Computed values

| compound | space group | system | functional | result |
|---|---|---|---|---|
| Pt₆MoNb | P-6m2 | - | vdW-DF2 | near-Fermi-level density of states (DOS, window half-width ≈ 0.2 eV) 0.592 states/eV per atom |
| Mo7Ru | Im-3m | - | LDA | near-Fermi-level density of states (DOS, window half-width ≈ 0.2 eV) 0.986 states/eV per atom |
| A15 SnV₃ | - | - | PBE+D2 | near-Fermi-level density of states (DOS, window half-width ≈ 0.2 eV) 1.490 states/eV per atom |
| KFe2As2 | I4/mmm | - | GGA-PBE | near-Fermi-level density of states (DOS, window half-width ≈ 0.2 eV) 0.828 states/eV per atom; degree of spin polarisation around EF -63.20 %; maximum local spin moment 0.986 μ_B |
| ordered Ta₀.₂Nb₀.₈N | Cm | -3% [001] uniaxial strain, lateral dimensions fixed | r²SCAN | near-Fermi-level density of states (DOS, window half-width ≈ 0.2 eV) 0.082 states/eV per atom; longitudinal stress in uniaxial tension (+) or compression (−) -23.97 GPa |
| Al₂ZnNiZr₂ | C2/m | -3% equibiaxial strain in (001) | GGA-PBE | near-Fermi-level density of states (DOS, window half-width ≈ 0.2 eV) 0.639 states/eV per atom; E_strain 21.27 meV/atom; mean in-plane stress σ∥ (positive = tensile) -7.343 GPa |
| PbNi₂BaSi | I4mm | - | LDA | near-Fermi-level density of states (DOS, window half-width ≈ 0.2 eV) 0.667 states/eV per atom |
| VPbO₃ | P4mm | +0.8% equibiaxial strain in (110) | GGA-PBEsol | near-Fermi-level density of states (DOS, window half-width ≈ 0.2 eV) 0.370 states/eV per atom; degree of spin polarisation around EF 99.97 %; maximum local spin moment 0.963 μ_B; E_strain 0.401 meV/atom; mean in-plane stress σ∥ (positive = tensile) 1.222 GPa |
| Pt₂VSe₆ | P-3m1 | with the lattice vectors of VSn₂Se₆ | rev-vdW-DF2 | near-Fermi-level density of states (DOS, window half-width ≈ 0.2 eV) 0.358 states/eV per atom; degree of spin polarisation around EF 79.45 %; maximum local spin moment 1.471 μ_B |
| ZnPbSTe | P4/mmm | external pressure of 1.5 GPa | optB88-vdW | near-Fermi-level density of states (DOS, window half-width ≈ 0.2 eV) 0.352 states/eV per atom; ⟨vF⟩ 5.429 10⁵ m/s |
| Ni₃Co₃Fe₂ | R-3m | - | GGA-PBEsol | near-Fermi-level density of states (DOS, window half-width ≈ 0.2 eV) 1.479 states/eV per atom; degree of spin polarisation around EF -78.50 %; maximum local spin moment 2.692 μ_B |
| V2H | C222 | - | GGA-PBE | near-Fermi-level density of states (DOS, window half-width ≈ 0.2 eV) 0.685 states/eV per atom; ⟨vF⟩ 3.330 10⁵ m/s |
| FeCo9 | P-6m2 | at 1.5 GPa | GGA-PBE | near-Fermi-level density of states (DOS, window half-width ≈ 0.2 eV) 0.946 states/eV per atom; degree of spin polarisation around EF -61.95 %; maximum local spin moment 2.370 μ_B |
| Ta₂Ge | P-3m1 | - | GGA-PBEsol | near-Fermi-level density of states (DOS, window half-width ≈ 0.2 eV) 0.449 states/eV per atom; ⟨vF⟩ 3.899 10⁵ m/s; ħω_p (directional average) 4.093 eV; intraband plasma frequency ωp (E ∥ ab) 4.096 eV; Drude ħω_p (c-axis component) 4.089 eV; ρ × λ (directional average) 17.15 10⁻¹⁶ Ω m² |
| TaNbMoP3 | P-6 | - | GGA-PBEsol | near-Fermi-level density of states (DOS, window half-width ≈ 0.2 eV) 0.421 states/eV per atom; ħω_p (directional average) 3.884 eV; intraband plasma frequency ωp (E ∥ ab) 3.753 eV; Drude ħω_p (c-axis component) 4.133 eV; ρ × λ (directional average) 15.09 10⁻¹⁶ Ω m²; in-plane ρλ product 15.23 10⁻¹⁶ Ω m² |
| Sn3CGe2 | I-4m2 | - | GGA-PBE | near-Fermi-level density of states (DOS, window half-width ≈ 0.2 eV) 0.178 states/eV per atom |